Computed values

When the (101) surface of IrCo4Al5 [P4/mmm] (11.2 Å film) is calculated with r2SCAN, the largest single-site spin moment (m_max) is 1.866 μB, the N(E) within ~0.2 eV of EF is 0.335 states/eV per atom and the spin polarization ratio near the Fermi energy is 22.35 %.

When ClCoF [P21/m] is calculated with rVV10, the largest single-site spin moment (m_max) is 2.550 μB.

When a neutral Cs monovacancy (6-fold site) in CoCs3H6 [Fm-3m] (30-atom cell) is calculated with r2SCAN, the largest single-site spin moment (m_max) is 0.624 μB.

When BaGd2O5Pd [P4/mbm] is calculated with r2SCAN, the largest single-site spin moment (m_max) is 6.907 μB.

When GdVO4 (gadolinium vanadate) [I41/amd] is calculated with vdW-DF2, the largest single-site spin moment (m_max) is 6.762 μB.

When KCrSeTe [R3m] is calculated with LDA, the largest single-site spin moment (m_max) is 3.502 μB.

When matlockite-type terbium oxychloride is calculated with HSE06, the largest single-site spin moment (m_max) is 5.887 μB.

When a (110)-oriented CrCs2F6 surface [Fm-3m] (9.4 Å film) is calculated with r2SCAN, the largest single-site spin moment (m_max) is 1.713 μB.

We ran OFR2 on FeLa2LiO6 [R-3] (remark: not the ground state) and found that its largest single-site spin moment (m_max) is 2.312 μB.

When a (11-20)-oriented surface of KIrF6 (potassium hexafluoroiridate(V)) [R-3m] (11.4 Å film) is calculated with HISS, the largest single-site spin moment (m_max) is 1.177 μB.

When substitutional P on the N site (next to 1 S and 1 V) in Cl2N3S2V [P-1] (16.7% P) is calculated with r²SCAN+D3(BJ)-ATM (remark: doubtful: differences from other cells or methods may come from unequal k-meshes, smearings or other settings), the largest single-site spin moment (m_max) is 0.874 μB.

When a (10-10)-oriented Cl6CrNaTl2 surface [P-3m1] (11.9 Å film) is calculated with TASK, the largest single-site spin moment (m_max) is 3.191 μB.